DFT results

HSE gives Mg3Y2(110) (P4/mmm, no. 123) (10.5 Å film) an average DOS within approximately ±0.2 eV of the Fermi level of 0.808 states/eV per atom.

LDA predicts that a thin film exposing the (110) face of MnBiO4 (about 8 Å thick (on the ordered crystal's own axes)) has a maximum local spin moment of 2.520 μ_B.

r2SCAN+D3(BJ)-ATM gives Ba4Pd4LiAg3Zn4 (R3m, no. 160) a ΔH_f of -0.41 eV per atom.

r2SCAN+rVV10 predicts that In5N2As2Sb (Cm, no. 8) has an average DOS within approximately ±0.2 eV of the Fermi level of 0.096 states/eV per atom.

HSE gives a neutral Ge vacancy in Zr4NiGe (I422) (24-atom cell) an average DOS within approximately ±0.4 eV of the Fermi level of 0.875 states/eV per atom.

PET-OMat-S (machine-learned potential) gives W3Mo2Ni(010) (Amm2, no. 38) (6.4 Å film) a specific surface energy of 2.97 J/m².

r²SCAN predicts that MnV4PtC2 (Immm, no. 71) has a ΔH_f of -0.49 eV per atom.

LDA predicts that Fe6Co3PtNi2 (P4/mmm) has an average DOS within approximately ±0.4 eV of the Fermi level of 1.186 states/eV per atom, a spin polarisation of the electronic states near the Fermi level of -38.20 % and a maximum local spin moment of 2.571 μ_B.